Compound; Symmetry; Theory; Result
Ti8Ga4CN3; P-3m1, #164; MACE-MPA-0 (machine-learned potential); "elastic constant C44 99.68 GPa; Poisson's ratio (Hill average) 0.226"
NiAu6Cu5; Immm, #71; PET-OMat-S (machine-learned potential); bulk modulus 143 GPa